Formula  Symmetry  Case  Method  Result
baddeleyite (ZrO₂)  -  Cl_{O}–Oᵢ center, charge +1, at a 3-fold site of O, C1 symmetry, local vibrational mode: the only one, mainly a stretch of O-O  DFT-r2SCAN  fractional contribution to the kinetic energy of the mode from one oxygen atom located 1.48 Å from the defect oxygen 0.50; mode kinetic energy fraction on the defect O 0.49
alpha-Al₂O₃  R3̄c  C_{Al}–C_{Al} center, charge -2, Ci symmetry, local vibrational mode: the highest of 5, shared by the defect's C and C  DFT-r2SCAN  mode kinetic energy fraction on one of the two defect C atoms 0.47; fractional contribution to the mode's kinetic energy from the defect's other carbon atom 0.47; KE(O)/KE(mode) for O at 1.31 Å from defect C (higher ratio of 2 such atoms) 0.02; KE(O)/KE(mode) for O at 1.31 Å from defect C (lower ratio of 2 such atoms) 0.02; angle between the c axis and the displacement of the other of the two C atoms in the defect 70 degrees
4H-SiC  P63mc  S on C's site next to Si on C's site, 4H polytype, charge +2, C1 symmetry, local vibrational mode: the 3rd highest of 3, mainly a stretch of Si-Si, in a phonon gap  DFT-r2SCAN  mode kinetic energy fraction on the defect Si 0.33; fraction of the mode's kinetic energy on one Si atom 2.15 Å from the defect Si atom 0.27; fraction of the mode's kinetic energy on one Si atom 2.13 Å from the defect Si atom 0.12; polar angle θ of the displacement relative to c (defect Si) 84 degrees
zinc-blende GaAs  F-43m  N on As's site next to Te on As's site, charge +1, Cs symmetry, local vibrational mode: the 3rd highest of 3  DFT-r2SCAN  mode kinetic energy fraction on the defect N 0.94; fraction of the mode's kinetic energy on a Ga atom 2.09 Å from the defect's N atom 0.02; vibration angle of the defect's N atom from a ⟨111⟩ direction 10 degrees
bixbyite In2O3  Ia-3  Hf on In's site next to interstitial O, charge -1, C1 symmetry, local vibrational mode: the highest of 5  DFT-r2SCAN  fractional contribution to the kinetic energy of the mode from one oxygen atom located 2.49 Å from the defect oxygen 0.37; mode kinetic energy fraction on the defect O 0.34; fractional contribution to the kinetic energy of the mode from one oxygen atom located 2.58 Å from the defect oxygen 0.09; fractional contribution to the kinetic energy of the mode from one oxygen atom located 2.55 Å from the defect oxygen 0.06; fractional contribution to the kinetic energy of the mode from one oxygen atom located 2.46 Å from the defect oxygen 0.03; fraction of the mode's kinetic energy on a nearby O atom 0.02
cubic diamond (C)  -  Nᵢ defect, charge 0, C2v symmetry, local vibrational mode: the highest of 2, mainly a stretch of C-N  DFT-r2SCAN  fraction of the mode's kinetic energy on a C atom 1.27 Å from the defect's N atom 0.52; mode kinetic energy fraction on the defect N 0.47; vibration angle of the defect's N atom from a ⟨100⟩ direction 1 degrees
rhombohedral LaAlO3  R-3c  N on O's site, charge +3, C1 symmetry, local vibrational mode: the 2nd highest of 3 found about its light atoms  DFT-r2SCAN  fraction of the mode's kinetic energy on a nearby O atom 0.50; mode kinetic energy fraction on Al at 1.83 Å from the defect's N 0.19; mode kinetic energy fraction on the defect N 0.11; mode kinetic energy fraction on O at 1.46 Å from the defect's N 0.08; mode kinetic energy fraction on O at 1.50 Å from the defect's N 0.03
zinc-blende ZnS  F-43m  interstitial H, charge +1, C3v symmetry, local vibrational mode: the 2nd highest of 4 found about its light atoms, a bend or wag of H across its bond to S, 2-fold degenerate  DFT-r2SCAN  mode kinetic energy fraction on the defect H 0.70; mode kinetic energy fraction on S at 1.34 Å from the defect's H 0.12; fraction of the mode's kinetic energy on a nearby Zn atom 0.04